## HfO2 [Pca21], Si on Hf's site next to interstitial O, charge -1, spin 1/2, about C1 symmetry, nucleus: Si with 6 O at 1.75 to 2.00 Å, part of the defect, 1.76 Å from the atom with the most spin
HSE06 results
remark: this charge is never the stable one; the electron may be partly the host's own
integrated spin magnetization in the atom's Voronoi volume: -0.002 electrons
s-projected spin magnetization within the atom's PAW sphere: -0.002 electrons
p-orbital spin population in the atom's PAW sphere: -0.003 electrons
d-projected spin magnetization within the atom's PAW sphere: 0.001 electrons